## Ag5F8Lu (I-4, tetragonal)
r²SCAN results
mean Bader atomic volume of silver: 16.8 Å^3
mean Bader atomic volume of lutetium: 10.9 Å^3
mean Bader atomic volume of fluorine: 11.6 Å^3

## CaCo2NSb (Cmcm, orthorhombic)
r²SCAN results
mean Bader atomic volume of calcium: 12.7 Å^3
mean Bader atomic volume of cobalt: 13.6 Å^3
mean Bader atomic volume of antimony: 24.2 Å^3
mean Bader atomic volume of nitrogen: 13.8 Å^3

## AlMn2W (Fm-3m, cubic)
r²SCAN results
mean Bader atomic volume of manganese: 13.2 Å^3
mean Bader atomic volume of tungsten: 20.1 Å^3
mean Bader atomic volume of aluminum: 10.5 Å^3

## Cs2F6V (Immm, orthorhombic)
r2SCAN+U results
mean Bader atomic volume of cesium: 35.0 Å^3
mean Bader atomic volume of vanadium: 6.4 Å^3
mean Bader atomic volume of fluorine: 16.0 Å^3

## CaF10Fe2 (Pc, monoclinic)
r2SCAN+U results
mean Bader atomic volume of calcium: 12.0 Å^3
mean Bader atomic volume of iron: 6.4 Å^3
mean Bader atomic volume of fluorine: 15.8 Å^3

## O4VZn2 (P4_122, tetragonal)
r2SCAN+U results
mean Bader atomic volume of zinc: 9.6 Å^3
mean Bader atomic volume of vanadium: 6.7 Å^3
mean Bader atomic volume of oxygen: 12.0 Å^3

## Al14Cu3S24 (Cm, monoclinic)
r²SCAN results
mean Bader atomic volume of copper: 13.5 Å^3
mean Bader atomic volume of aluminum: 4.8 Å^3
mean Bader atomic volume of sulfur: 26.2 Å^3

## Sc2YZn2 (Cmcm, orthorhombic)
r²SCAN results
mean Bader atomic volume of yttrium: 18.0 Å^3
mean Bader atomic volume of scandium: 15.7 Å^3
mean Bader atomic volume of zinc: 27.4 Å^3